| Crystal | Symmetry | Method | Remark | Energy of mixing from In5GaP2As4 and In5GaSb2As4 in the Pm structure [meV/atom] |
|---|---|---|---|---|
| As4GaIn5PSb | Pm | PBE+D3 | doubtful: it includes the strain energy of another functional's geometry | 17.91 |